Simulation summary

VSn$_2$TaTe$_7$Se [Pm] (at a pressure of 8 GPa) was studied in r2SCAN+D3(BJ), where its electronic DOS in a window of about ±0.4 eV centered on the Fermi energy equals 0.437 states/eV per atom.
Within PBEsol, anticotunnite Mg$_2$Si (under uniaxial strain of -1.6% in the [001] direction) is found to have an electronic DOS in a window of about ±0.4 eV centered on the Fermi energy of 0.214 states/eV per atom, a strain energy E$_s$ of 1.637 meV per atom and a σ (uniaxial, tension positive) of -1.838 GPa.
CoAg$_6$Al intermetallic [P4/mmm] was studied in TM, where its electronic DOS in a window of about ±0.4 eV centered on the Fermi energy equals 0.391 states/eV per atom and its largest atomic spin magnetic moment equals 1.836 μ_B.
C$_{10}$H$_6$F$_2$AuI$_4$N$_2$ [P$\bar{1}$] was studied in rVV10 (remark: doubtful: the average over energy may be far from the value at the Fermi level itself, and can even change the other way), where its electronic DOS in a window of about ±0.4 eV centered on the Fermi energy equals 0.111 states/eV per atom.
Within r²SCAN, TaPtSi (tantalum platinum silicide) [Pnma] ((001) plane strained biaxially by +0.75%) is found to have an electronic DOS in a window of about ±0.4 eV centered on the Fermi energy of 0.477 states/eV per atom, a strain energy E$_s$ of 1.839 meV per atom and an average in-plane stress (tensile positive) of 2.613 GPa.
Pd$_{10}$CdGaAs$_2$ (palladium cadmium gallium arsenide) [Pmmm] (+1% equibiaxial strain in (100), other strain components zero) was studied in r²SCAN, where its electronic DOS in a window of about ±0.4 eV centered on the Fermi energy equals 0.301 states/eV per atom, its strain energy E$_s$ equals 3.265 meV per atom and its average in-plane stress (tensile positive) equals 3.293 GPa.
Within PBEsol, Hf$_3$NbS$_8$ (hafnium niobium sulfide) [R$\bar{3}$m] is found to have an electronic DOS in a window of about ±0.4 eV centered on the Fermi energy of 0.303 states/eV per atom.
Nb$_3$GaC$_2$ (niobium gallium carbide) [P6$_3$/mmc] was studied in HSE03, where its electronic DOS in a window of about ±0.4 eV centered on the Fermi energy equals 0.242 states/eV per atom.
TaWMo2Co12 [P-6m2] was studied in SCAN+rVV10, where its electronic DOS in a window of about ±0.4 eV centered on the Fermi energy equals 0.597 states/eV per atom, its spin polarization near E$_F$ equals -0.93 % and its largest atomic spin magnetic moment equals 0.643 μ_B.
Hf$_3$ZrS$_5$Te$_3$ [P3m1] ((0001) plane strained biaxially by +0.8%) was studied in rev-vdW-DF2, where its electronic DOS in a window of about ±0.4 eV centered on the Fermi energy equals 0.283 states/eV per atom, its strain energy E$_s$ equals 1.017 meV per atom and its average in-plane stress (tensile positive) equals 0.985 GPa.
PdRh$_3$Ni$_4$As$_2$P$_2$ [Pmm2] was studied in PBEsol, where its electronic DOS in a window of about ±0.4 eV centered on the Fermi energy equals 0.384 states/eV per atom and its E − E(I4mm ordering) equals 1.032 meV per atom.
Within PBEsol+SOC, MnAu$_9$Co$_2$ intermetallic [P4/mmm] is found to have an electronic DOS in a window of about ±0.4 eV centered on the Fermi energy of 1.062 states/eV per atom, a largest atomic spin magnetic moment of 4.029 μ_B and a maximum absolute site-resolved orbital moment m$_{orb}$ of 0.088 μ_B.
Within r²SCAN, NbVN2 [Imm2] is found to have an electronic DOS in a window of about ±0.4 eV centered on the Fermi energy of 0.177 states/eV per atom.
Mo3PtS7Te [Pm] (+1.2% uniaxial strain along [100]) was studied in OFR2, where its electronic DOS in a window of about ±0.4 eV centered on the Fermi energy equals 0.155 states/eV per atom.
Within r2SCAN+SOC, In$_7$Pb$_5$ intermetallic [Pmm2] ((001) plane strained biaxially by +1.5%) is found to have an electronic DOS in a window of about ±0.4 eV centered on the Fermi energy of 0.461 states/eV per atom and an average in-plane stress (tensile positive) of 0.562 GPa.
Within OFR2, Nb$_{12}$AlSi$_5$C$_6$ [P$\bar{6}$2m] is found to have an electronic DOS in a window of about ±0.4 eV centered on the Fermi energy of 0.389 states/eV per atom.